{"formula": "B2 CoFe", "case": "(110) surface plane, 10.0 Å film", "xc": "DFT (r2SCAN)", "remark": "doubtful: it includes the strain energy of another functional's geometry", "specific surface energy [J m-2]": 2.65}
{"formula": "Al3PAs2", "sg": "Cm", "xc": "PET-OMAD-S (machine-learned potential)", "Voigt–Reuss–Hill shear modulus [GPa]": 37.45, "VRH-averaged elastic modulus E [GPa]": 95.78, "Hill-averaged Poisson ratio": 0.279, "empirically predicted hardness HV [GPa]": 5.654, "polycrystalline longitudinal sound velocity [km s⁻¹]": 6.095, "transverse acoustic velocity vT in polycrystalline form [km s⁻¹]": 3.375}
{"formula": "wolframite-type O4WZn", "xc": "DFT-PBEsol", "calculated largest energy gap near the Fermi level [eV]": 2.779, "calculated HOMO-LUMO gap [eV]": 2.779}
{"formula": "As2Ni", "case": "slab model of the (111) surface, about 10 Å thick", "xc": "DFT-PBEsol", "near-Fermi-level density of states (DOS, window half-width ≈ 0.2 eV) [states/eV per atom]": 0.433}
{"formula": "NiS4Zn", "sg": "P21/c, monoclinic", "case": "(010) surface plane, 5.7 Å film", "xc": "MACE-MPA-0 (machine-learned potential)", "specific surface energy [J m-2]": 0.22}
{"formula": "inverse perovskite Ba3OPb", "xc": "hybrid DFT (HSE06)", "calculated bandgap energy [eV]": 0.00}
{"formula": "Hf2N6NbZr3", "sg": "P2/m, monoclinic", "case": "neutral N-site vacancy (next to 2 Hf, 2 Nb and 2 Zr), 24-atom cell", "xc": "RPBE", "near-Fermi-level density of states (DOS, window half-width ≈ 0.4 eV) [states/eV per atom]": 0.327}
{"formula": "TiPt2S2Se4", "sg": "P3m1", "case": "neutral Ti-on-Pt antisite (next to 3 S and 3 Se), 36-atom cell", "xc": "GFN1-xTB (tight binding)", "near-Fermi-level density of states (DOS, window half-width ≈ 0.4 eV) [states/eV per atom]": 0.832}
{"formula": "In2Ga8As5Sb5", "sg": "P1", "case": "neutral As vacancy (site 2 of 5), 40-atom cell", "xc": "DFT-PBEsol", "average outward displacement of the defect's nearest neighbors [Å]": -0.212, "largest displacement of a host atom [Å]": 0.792}
{"formula": "cubic perovskite BaMoO3", "sg": "Pm-3m", "case": "N substituting for O, 8.33% N", "xc": "DFT-PBEsol", "near-Fermi-level density of states (DOS, window half-width ≈ 0.4 eV) [states/eV per atom]": 0.335}
{"formula": "Al4GeO8", "sg": "C2/m", "case": "(001) surface, 22.8 Å film", "xc": "DFT (LDA)", "IP [eV]": 6.88}
{"formula": "NiAs-type FeTe", "case": "(11-20) surface plane, 8.0 Å film", "xc": "DFT-PBEsol", "near-Fermi-level density of states (DOS, window half-width ≈ 0.4 eV) [states/eV per atom]": 1.148, "spin polarization near EF [%]": -38.55, "largest local magnetic moment (spin contribution) [μ_B]": 1.653}